{"compound": "TiMoSiGe", "space_group": "P3m1", "system": "(3,3) superlattice", "method": "PET-OMAD-S (machine-learned potential)", "formation energy [eV atom⁻¹]": -0.37}
{"compound": "Na2TaNbO6", "space_group": "R3", "method": "BLYP", "formation energy [eV atom⁻¹]": -2.80}